DFT results

Formula & Symmetry & System & Theory & Calculated smallest direct gap [eV] \\
\hline
Pt2SnSe6 & P-31m, No. 162 & two-dimensional structure, 1 ML & optB88-vdW & 1.605 \\